compound	system	method	remark	result
wurtzite GaN with 12.5% Sr and 12.5% Ti on the cation sublattice	fully relaxed, single Ga36Sr6Ti6N48 SQS, single domain	r2SCAN+rVV10	not checked against measurements	elastic constant C11 260 GPa; elastic constant C12 128 GPa; elastic constant C13 103 GPa; elastic constant C33 277 GPa; elastic constant C44 68 GPa
polar orthorhombic (Pca2_1) ZrO2, Ga on 6.25% of cation sites, Sc on 6.25% of cation sites, compensating O vacancies on 3.12% of O sites	no applied stress, random alloy modelled by one Zr28Ga2Sc2O62 SQS, single-domain, axis convention: 1 the longest axis, 3 parallel to P on the fluorite-referenced branch	LDA	not checked against measurements; the polar phase is strongly distorted	elastic constant C11 321 GPa; elastic constant C22 327 GPa; elastic constant C33 344 GPa; elastic constant C23 99 GPa; elastic constant C13 105 GPa; elastic constant C12 129 GPa
ZrO2:Ce (Pca2₁, Ce on 25% of cation sites)	no applied stress, random alloy modelled by one Zr24Ce8O64 SQS, single-domain, axis convention: 1 the longest axis, 3 parallel to P on the fluorite-referenced branch	GGA-PBEsol	not checked against measurements; the polar phase is strongly distorted	elastic constant C11 282 GPa; elastic constant C22 377 GPa; elastic constant C33 383 GPa; elastic constant C23 144 GPa; elastic constant C13 113 GPa; elastic constant C12 120 GPa
wurtzite-structure AlN alloyed with In at 25% cation-site occupancy, In atoms filling entire columns along c	relaxed lattice, Al36In12N48 simulation cell, single ferroelectric domain	GGA-PBEsol	not checked against measurements	elastic constant C11 323 GPa; elastic constant C12 129 GPa; elastic constant C13 101 GPa; elastic constant C33 324 GPa; elastic constant C44 89 GPa
wurtzite ZnO with Be on 8.33% of the cation sites	(0001) film at -1% biaxial strain, one quasi-random Zn44Be4O48 cell, single domain	LDA	not checked against measurements	elastic constant C11 233 GPa; elastic constant C12 143 GPa; elastic constant C13 128 GPa; elastic constant C33 270 GPa; elastic constant C44 40 GPa
scandium-doped ZrO2 in the polar Pca2_1 phase, Sc on 6.25% of cation sites with compensating V_O on 1.56% of O sites	(111) film, +2% biaxial strain, Zr30Sc2O63 SQS cell, single domain, axis 1 = long axis, axis 3 ∥ P (fluorite reference)	LDA	not checked against measurements	elastic constant C11 334 GPa; elastic constant C22 376 GPa; elastic constant C33 378 GPa; elastic constant C23 124 GPa; elastic constant C13 104 GPa; elastic constant C12 131 GPa
gallium-doped Hf0.5Zr0.5O2 in the polar Pca2_1 phase, Ga on 6.25% of cation sites with compensating V_O on 1.56% of O sites	(001) film, 0% biaxial strain, Hf15Zr15Ga2O63 SQS cell, single domain, axis 1 = long axis, axis 3 ∥ P (fluorite reference)	LDA	not checked against measurements	elastic constant C11 363 GPa; elastic constant C22 398 GPa; elastic constant C33 399 GPa; elastic constant C23 140 GPa; elastic constant C13 121 GPa; elastic constant C12 153 GPa
oxygen-deficient ferroelectric o-phase Hf0.5Zr0.5O2 (Pca2_1), uncompensated, O-site vacancy fraction 1.56%	no applied stress, random alloy modelled by one Hf16Zr16O63 SQS, single-domain, axis convention: 1 the longest axis, 3 parallel to P on the fluorite-referenced branch	HSE06	not checked against measurements	elastic constant C11 368 GPa; elastic constant C22 406 GPa; elastic constant C33 391 GPa; elastic constant C23 129 GPa; elastic constant C13 105 GPa; elastic constant C12 142 GPa
oxygen-deficient ferroelectric o-phase ZrO2 (Pca2_1), uncompensated, O-site vacancy fraction 3.12%	stress-free Zr32O62 cell, monodomain, 1 = long axis, 3 = polarization direction with fluorite as the nonpolar reference	GGA-PBEsol	not checked against measurements	elastic constant C11 361 GPa; elastic constant C22 357 GPa; elastic constant C33 324 GPa; elastic constant C23 117 GPa; elastic constant C13 111 GPa; elastic constant C12 148 GPa
polar orthorhombic (Pca21) HfO2 with Er on 6.25% of the cation sites and compensating vacancies on 1.56% of the O sites	(111) film at -2% biaxial strain, one quasi-random Hf30Er2O63 cell, single domain, axis 1 the long one and 3 along the polarization as counted from fluorite	GGA-PBEsol	not checked against measurements	elastic constant C11 412 GPa; elastic constant C22 396 GPa; elastic constant C33 388 GPa; elastic constant C23 140 GPa; elastic constant C13 142 GPa; elastic constant C12 177 GPa
Sr/Ta co-substituted Pca2₁ ZrO2 (Sr on 3.12% of cation sites, Ta on 6.25% of cation sites)	no applied stress, random alloy modelled by one Zr29Ta2SrO64 SQS, single-domain, axis convention: 1 the longest axis, 3 parallel to P on the fluorite-referenced branch	LDA	not checked against measurements	elastic constant C11 388 GPa; elastic constant C22 382 GPa; elastic constant C33 357 GPa; elastic constant C23 130 GPa; elastic constant C13 125 GPa; elastic constant C12 162 GPa
wurtzite Al0.75Sc0.25N with O on 12.5% of the anion sites and compensating vacancies on 4.17% of the cation sites	stress-free, one quasi-random Al34Sc12N42O6 cell, single domain	LDA	not checked against measurements	elastic constant C11 300 GPa; elastic constant C12 146 GPa; elastic constant C13 122 GPa; elastic constant C33 220 GPa; elastic constant C44 96 GPa
ZrO2:Te (Pca2₁, Te on 12.5% of cation sites)	no applied stress, random alloy modelled by one Zr28Te4O64 SQS, single-domain, axis convention: 1 the longest axis, 3 parallel to P on the fluorite-referenced branch	HSE06	not checked against measurements	elastic constant C11 316 GPa; elastic constant C22 332 GPa; elastic constant C33 345 GPa; elastic constant C23 111 GPa; elastic constant C13 95 GPa; elastic constant C12 128 GPa
polar Pca2₁ phase of ZrO2 with 6.25 cat.% Sc and F on 3.12% of anion sites	no applied stress, random alloy modelled by one Zr30Sc2O62F2 SQS, single-domain, axis convention: 1 the longest axis, 3 parallel to P on the fluorite-referenced branch	r2SCAN+rVV10	not checked against measurements	elastic constant C11 371 GPa; elastic constant C22 380 GPa; elastic constant C33 372 GPa; elastic constant C23 125 GPa; elastic constant C13 107 GPa; elastic constant C12 143 GPa
wurtzite Al0.75Sc0.25N with Si on 6.25% of the cation sites and compensating vacancies on 2.08% of the cation sites	(0001) film at +2% biaxial strain, one quasi-random Al32Sc12Si3N48 cell, single domain	r²SCAN	not checked against measurements	elastic constant C11 299 GPa; elastic constant C12 122 GPa; elastic constant C13 113 GPa; elastic constant C33 198 GPa; elastic constant C44 112 GPa
polar orthorhombic (Pca21) HfO2 with Sr on 3.12% of the cation sites and compensating vacancies on 1.56% of the O sites	stress-free, one quasi-random Hf31SrO63 cell, single domain, axis 1 the long one and 3 along the polarization as counted from fluorite	LDA	not checked against measurements	elastic constant C11 408 GPa; elastic constant C22 391 GPa; elastic constant C33 384 GPa; elastic constant C23 131 GPa; elastic constant C13 131 GPa; elastic constant C12 163 GPa
La/Nb co-substituted Pca2₁ ZrO2 (La on 6.25% of cation sites, Nb on 6.25% of cation sites)	no applied stress, random alloy modelled by one Zr28La2Nb2O64 SQS, single-domain, axis convention: 1 the longest axis, 3 parallel to P on the fluorite-referenced branch	r²SCAN	not checked against measurements	elastic constant C11 302 GPa; elastic constant C22 366 GPa; elastic constant C33 355 GPa; elastic constant C23 123 GPa; elastic constant C13 90 GPa; elastic constant C12 118 GPa
lanthanum-doped Hf0.5Zr0.5O2 in the polar Pca2_1 phase, La on 6.25% of cation sites with compensating V_O on 1.56% of O sites	(001) film, 0% biaxial strain, Hf15Zr15La2O63 SQS cell, single domain, axis 1 = long axis, axis 3 ∥ P (fluorite reference)	r²SCAN	not checked against measurements	elastic constant C11 334 GPa; elastic constant C22 362 GPa; elastic constant C33 367 GPa; elastic constant C23 122 GPa; elastic constant C13 103 GPa; elastic constant C12 129 GPa
wurtzite AlN with 4.17% Ca and 2.08% V on the cation sublattice	fully relaxed, single Al45Ca2VN48 SQS, single domain	GGA-PBEsol	not checked against measurements	elastic constant C11 347 GPa; elastic constant C12 134 GPa; elastic constant C13 111 GPa; elastic constant C33 316 GPa; elastic constant C44 102 GPa
polar orthorhombic (Pca2_1) Hf0.5Zr0.5O2, Al on 12.5% of cation sites, Si on 6.25% of cation sites, compensating O vacancies on 3.12% of O sites	no applied stress, random alloy modelled by one Hf13Zr13Al4Si2O62 SQS, single-domain, axis convention: 1 the longest axis, 3 parallel to P on the fluorite-referenced branch	r2SCAN+rVV10	not checked against measurements; the polar phase is strongly distorted	elastic constant C11 212 GPa; elastic constant C22 334 GPa; elastic constant C33 339 GPa; elastic constant C23 117 GPa; elastic constant C13 63 GPa; elastic constant C12 91 GPa
wurtzite-type Al0.75Sc0.25N with gadolinium substituted on 16.7% of the cation sites	fully relaxed, single Al28Sc12Gd8N48 SQS, single domain	r2SCAN+rVV10	not checked against measurements	elastic constant C11 257 GPa; elastic constant C12 140 GPa; elastic constant C13 126 GPa; elastic constant C33 203 GPa; elastic constant C44 84 GPa
wurtzite AlN with 16.7% Ca and 16.7% Zr on the cation sublattice	single-domain (0001) epitaxial film, -3% biaxial strain, alloy modeled by one Al32Ca8Zr8N48 SQS	LDA	not checked against measurements	elastic constant C11 272 GPa; elastic constant C12 143 GPa; elastic constant C13 131 GPa; elastic constant C33 277 GPa; elastic constant C44 55 GPa
wurtzite AlN with 12.5% Zn and 12.5% Zr on the cation sublattice	fully relaxed, single Al36Zn6Zr6N48 SQS, single domain	r2SCAN+rVV10	not checked against measurements	elastic constant C11 338 GPa; elastic constant C12 147 GPa; elastic constant C13 121 GPa; elastic constant C33 276 GPa; elastic constant C44 100 GPa
wurtzite AlN with 12.5% Be and 12.5% Sn on the cation sublattice	fully relaxed, single Al36Be6Sn6N48 SQS, single domain	HSE06	not checked against measurements	elastic constant C11 370 GPa; elastic constant C12 131 GPa; elastic constant C13 108 GPa; elastic constant C33 343 GPa; elastic constant C44 109 GPa